DFT results

interstitial H in amorphous In-Ga-Zn oxide (In:Ga:Zn = 4:1:1), 174-atom sample no. 3, Fermi level at the conduction band minimum, against ½H2 | HISS (remark: a learned potential made the glass; the activation energy is too high, to judge by measurements) | formation energy of the most stable site plus percolation barrier for migration, charge +1: 0.31 eV
interstitial hydrogen in amorphous tin zinc oxide (Sn:Zn = 1:1), 155-atom cell, configuration 1, Fermi energy at the conduction band edge, ½H₂ reference | r2SCAN meta-GGA (remark: a learned potential made the glass; the activation energy is too high, to judge by measurements on In-Ga-Zn oxides) | formation energy of the most stable site plus percolation barrier for migration, charge +1: -0.10 eV
interstitial hydrogen in amorphous indium magnesium oxide (In:Mg = 5:1), 145-atom cell, configuration 2, Fermi energy at the conduction band edge, ½H₂ reference | HSE06 hybrid DFT (remark: a learned potential made the glass; the activation energy is too high, to judge by measurements on In-Ga-Zn oxides) | formation energy of the most stable site plus percolation barrier for migration, charge +1: -0.04 eV
H_i in a-In-Ga-Zn-O (In:Ga:Zn = 5:1:3), averaged over samples, EF at the CBM, relative to ½H₂ | DD-PBE0 (remark: a learned potential made the glass; the activation energy is too high, to judge by measurements) | formation energy of the most stable site plus percolation barrier for migration, charge +1: 0.25 eV
H_i in a-In-Ga-Sn-O (In:Ga:Sn = 4:1:1), averaged over samples, EF at the CBM, relative to ½H₂ | HSE06 hybrid DFT (remark: a learned potential made the glass; the activation energy is too high, to judge by measurements on In-Ga-Zn oxides) | formation energy of the most stable site plus percolation barrier for migration, charge +1: -0.15 eV
interstitial H in amorphous In-Sn-Zn oxide (In:Sn:Zn = 1:1:1), mean over samples, Fermi level at the conduction band minimum, against ½H2 | DD-PBE0 (remark: a learned potential made the glass; the activation energy is too high, to judge by measurements on In-Ga-Zn oxides) | formation energy of the most stable site plus percolation barrier for migration, charge +1: 0.25 eV
H_i in a-In-Sn-Zn-O (In:Sn:Zn = 4:1:1), averaged over samples, EF at the CBM, relative to ½H₂ | HSE06 hybrid DFT (remark: a learned potential made the glass; the activation energy is too high, to judge by measurements on In-Ga-Zn oxides) | formation energy of the most stable site plus percolation barrier for migration, charge +1: -0.24 eV
H_i in a-In-Ga-Zn-O (In:Ga:Zn = 1:1:2), 162-atom cell, configuration 6, Fermi energy at the conduction band edge, ½H₂ reference | r2SCAN meta-GGA (remark: a learned potential made the glass; the activation energy is too high, to judge by measurements) | formation energy of the most stable site plus percolation barrier for migration, charge +1: 0.04 eV
H_i in a-In-Hf-Zn-O (In:Hf:Zn = 3:1:2), 145-atom cell, configuration 1, Fermi energy at the conduction band edge, ½H₂ reference | HSE06 (relaxed in HSE06) (remark: a learned potential made the glass; the activation energy is too high, to judge by measurements on In-Ga-Zn oxides) | formation energy of the most stable site plus percolation barrier for migration, charge +1: 0.40 eV
H_i in a-In-Ga-Zn-O (In:Ga:Zn = 2:1:1), averaged over samples, EF at the CBM, relative to ½H₂ | HSE06 hybrid DFT (remark: a learned potential made the glass; the activation energy is too high, to judge by measurements) | formation energy of the most stable site plus percolation barrier for migration, charge +1: 0.08 eV
interstitial H in amorphous In2O3 (in cells of 150 atoms), 150-atom cell, configuration 6, Fermi energy at the conduction band edge, ½H₂ reference | DD-PBE0 (remark: a learned potential made the glass; the activation energy is too high, to judge by measurements on In-Ga-Zn oxides) | formation energy of the most stable site plus percolation barrier for migration, charge +1: -0.03 eV
interstitial hydrogen in amorphous indium tin oxide (In:Sn = 5:1), 155-atom cell, configuration 4, Fermi energy at the conduction band edge, ½H₂ reference | DD-PBE0 (remark: a learned potential made the glass; the activation energy is too high, to judge by measurements on In-Ga-Zn oxides) | formation energy of the most stable site plus percolation barrier for migration, charge +1: -0.10 eV
interstitial H in amorphous In-Hf oxide (In:Hf = 5:1), 155-atom sample no. 1, Fermi level at the conduction band minimum, against ½H2 | HISS (remark: a learned potential made the glass; the activation energy is too high, to judge by measurements on In-Ga-Zn oxides) | formation energy of the most stable site plus percolation barrier for migration, charge +1: 0.70 eV
H at an interstitial site in low-density amorphous InGaZnO₄, ρ = 4.75 g cm⁻³, averaged over samples, EF at the CBM, relative to ½H₂ | HSE06 (relaxed in HSE06) (remark: a learned potential made the glass; the activation energy is too high, to judge by measurements) | formation energy of the most stable site plus percolation barrier for migration, charge +1: 0.52 eV
H_i in a-In-Ga-Mg-O (In:Ga:Mg = 1:1:1), 154-atom cell, configuration 6, Fermi energy at the conduction band edge, ½H₂ reference | HSE06 hybrid DFT (remark: a learned potential made the glass; the activation energy is too high, to judge by measurements on In-Ga-Zn oxides) | formation energy of the most stable site plus percolation barrier for migration, charge +1: 0.67 eV